Computed values

Within Boltzmann equation in the hybrid HSE06, with O's mass set to 64, rhodium uranium oxide (Rh$_2$UO$_6$) (space group P4$_2$/mnm) (temperature: 300, mass of: O, mass: 64.0) is found to have an average κ$_L$ at 300 K (HSE06 BTE, one element's mass modified) of 18.66 W/m·K, a largest eigenvalue of the κ$_l$ tensor at 300 K (Peierls–Boltzmann equation, HSE06, mass of one species rescaled) of 22.35 W/m·K, a HSE06 Boltzmann-transport lattice thermal conductivity κ$_l$ along the poorest-conducting direction at 300 K after mass substitution on one element of 16.82 W/m·K, a lattice thermal conductivity anisotropy ratio κ$_{max}$/κ$_{min}$ at 300 K (BTE, HSE06, one element's mass changed) of 1.33, an average κ$_L$ without isotope scattering at 300 K (HSE06 BTE, one element's mass modified) of 18.79 W/m·K and a HSE06-BTE average phonon linewidth normalized by frequency at 300 K with mass substitution on one element of 0.59 %.
LaAuO3 (space group Pbcm) (temperature: 300, mass of: Au, mass: 79.0) was studied in Boltzmann equation in the hybrid HSE06, with Au's mass set to 79, where its average κ$_L$ at 300 K (HSE06 BTE, one element's mass modified) equals 6.18 W/m·K, its largest eigenvalue of the κ$_l$ tensor at 300 K (Peierls–Boltzmann equation, HSE06, mass of one species rescaled) equals 8.21 W/m·K, its HSE06 Boltzmann-transport lattice thermal conductivity κ$_l$ along the poorest-conducting direction at 300 K after mass substitution on one element equals 4.79 W/m·K, its lattice thermal conductivity anisotropy ratio κ$_{max}$/κ$_{min}$ at 300 K (BTE, HSE06, one element's mass changed) equals 1.71, its average κ$_L$ without isotope scattering at 300 K (HSE06 BTE, one element's mass modified) equals 6.19 W/m·K and its HSE06-BTE average phonon linewidth normalized by frequency at 300 K with mass substitution on one element equals 1.99 %.
Mg2InAsN4 (space group Pmn21) (temperature: 300, grain: 20, mass of: As, mass: 121.8) was studied in Boltzmann equation in the hybrid HSE06, with As's mass set to 121.8, where its average κ$_L$ at 300 K (HSE06 BTE, one element's mass modified) equals 41.33 W/m·K, its largest eigenvalue of the κ$_l$ tensor at 300 K (Peierls–Boltzmann equation, HSE06, mass of one species rescaled) equals 47.85 W/m·K, its HSE06 Boltzmann-transport lattice thermal conductivity κ$_l$ along the poorest-conducting direction at 300 K after mass substitution on one element equals 31.69 W/m·K, its lattice thermal conductivity anisotropy ratio κ$_{max}$/κ$_{min}$ at 300 K (BTE, HSE06, one element's mass changed) equals 1.51, its average κ$_L$ without isotope scattering at 300 K (HSE06 BTE, one element's mass modified) equals 41.93 W/m·K and its HSE06-BTE average phonon linewidth normalized by frequency at 300 K with mass substitution on one element equals 0.52 %.
Within Boltzmann equation in the hybrid HSE06, with Sr's mass set to 137.3, SrSi6N8 (space group Imm2) (temperature: 300, mass of: Sr, mass: 137.3) is found to have an average κ$_L$ at 300 K (HSE06 BTE, one element's mass modified) of 13.37 W/m·K, an average κ$_L$ without isotope scattering at 300 K (HSE06 BTE, one element's mass modified) of 13.64 W/m·K, a HSE06-BTE average phonon linewidth normalized by frequency at 300 K with mass substitution on one element of 0.81 %, a κ$_C$/(κ$_P$ + κ$_C$) at T = 300 K (phonon BTE, HSE06, mass substitution on one element) of 2.62 %, a four-phonon scattering fraction for heat-carrying phonons at 300 K (BTE, HSE06, one element's mass changed) of 9.3 % and a MFP above which phonons carry half of the heat at 300 K (HSE06 Boltzmann transport, mass of one element altered) of 18.9 nm.
Within Boltzmann equation in the hybrid HSE06, with In's mass set to 65.4, InZnAsTe (space group Pmn2$_1$) (temperature: 300, mass of: In, mass: 65.4) is found to have an average κ$_L$ at 300 K (HSE06 BTE, one element's mass modified) of 10.68 W/m·K, a largest eigenvalue of the κ$_l$ tensor at 300 K (Peierls–Boltzmann equation, HSE06, mass of one species rescaled) of 11.89 W/m·K, a HSE06 Boltzmann-transport lattice thermal conductivity κ$_l$ along the poorest-conducting direction at 300 K after mass substitution on one element of 10.04 W/m·K, a lattice thermal conductivity anisotropy ratio κ$_{max}$/κ$_{min}$ at 300 K (BTE, HSE06, one element's mass changed) of 1.18, an average κ$_L$ without isotope scattering at 300 K (HSE06 BTE, one element's mass modified) of 10.90 W/m·K and a HSE06-BTE average phonon linewidth normalized by frequency at 300 K with mass substitution on one element of 1.04 %.
MgP4 (space group P21/c) (temperature: 300, grain: 20, mass of: Mg, mass: 112.4) was studied in Boltzmann equation in the hybrid HSE06, with Mg's mass set to 112.4, where its average κ$_L$ at 300 K (HSE06 BTE, one element's mass modified) equals 4.74 W/m·K, its largest eigenvalue of the κ$_l$ tensor at 300 K (Peierls–Boltzmann equation, HSE06, mass of one species rescaled) equals 5.41 W/m·K, its HSE06 Boltzmann-transport lattice thermal conductivity κ$_l$ along the poorest-conducting direction at 300 K after mass substitution on one element equals 3.80 W/m·K, its lattice thermal conductivity anisotropy ratio κ$_{max}$/κ$_{min}$ at 300 K (BTE, HSE06, one element's mass changed) equals 1.42, its average κ$_L$ without isotope scattering at 300 K (HSE06 BTE, one element's mass modified) equals 4.89 W/m·K and its HSE06-BTE average phonon linewidth normalized by frequency at 300 K with mass substitution on one element equals 1.20 %.
magnesium scandium telluride (MgSc$_2$Te$_4$) (space group C2/m) (temperature: 300, mass of: Mg, mass: 72.6) was studied in Boltzmann equation in the hybrid HSE06, with Mg's mass set to 72.6, where its average κ$_L$ at 300 K (HSE06 BTE, one element's mass modified) equals 2.28 W/m·K, its largest eigenvalue of the κ$_l$ tensor at 300 K (Peierls–Boltzmann equation, HSE06, mass of one species rescaled) equals 2.88 W/m·K, its HSE06 Boltzmann-transport lattice thermal conductivity κ$_l$ along the poorest-conducting direction at 300 K after mass substitution on one element equals 1.81 W/m·K, its lattice thermal conductivity anisotropy ratio κ$_{max}$/κ$_{min}$ at 300 K (BTE, HSE06, one element's mass changed) equals 1.59, its average κ$_L$ without isotope scattering at 300 K (HSE06 BTE, one element's mass modified) equals 2.31 W/m·K and its HSE06-BTE average phonon linewidth normalized by frequency at 300 K with mass substitution on one element equals 2.09 %.
Within Boltzmann equation in the hybrid HSE06, with Cu's mass set to 254, copper tantalum oxide (CuTaO$_3$) (space group C2/m) (temperature: 300, mass of: Cu, mass: 254.0) is found to have an average κ$_L$ at 300 K (HSE06 BTE, one element's mass modified) of 4.06 W/m·K, a largest eigenvalue of the κ$_l$ tensor at 300 K (Peierls–Boltzmann equation, HSE06, mass of one species rescaled) of 6.73 W/m·K, a HSE06 Boltzmann-transport lattice thermal conductivity κ$_l$ along the poorest-conducting direction at 300 K after mass substitution on one element of 2.56 W/m·K, a lattice thermal conductivity anisotropy ratio κ$_{max}$/κ$_{min}$ at 300 K (BTE, HSE06, one element's mass changed) of 2.63, an average κ$_L$ without isotope scattering at 300 K (HSE06 BTE, one element's mass modified) of 4.10 W/m·K and a HSE06-BTE average phonon linewidth normalized by frequency at 300 K with mass substitution on one element of 2.30 %.